Zr2Mn3Cu in R-3m, rhombohedral; DFT-r2SCAN; net spin moment: 1.3 Bohr magnetons per atom
Gd4C2H2Se in P63/mmc, hexagonal; DFT-r2SCAN (remark: the magnetic order is undecided); net spin moment: 0.0 Bohr magnetons per atom
CaLa2MnO in P4/mmm, tetragonal; DFT-r2SCAN; net spin moment: 0.0 Bohr magnetons per atom
TaOsGe in F-43m, cubic; DFT-PBE; net spin moment: 0.0 Bohr magnetons per atom
Na2CuCoF6 in P-1, triclinic; DFT-r2SCAN; net spin moment: 0.0 Bohr magnetons per atom
CdPtF6 in R-3, rhombohedral; DFT-r2SCAN; net spin moment: 0.0 Bohr magnetons per atom
ZrCo3B2 in R-3m, rhombohedral; DFT-r2SCAN; net spin moment: 0.0 Bohr magnetons per atom
dichromium pentoxide (Cr2O5) in C2/c, monoclinic; DFT-r2SCAN; net spin moment: 0.0 Bohr magnetons per atom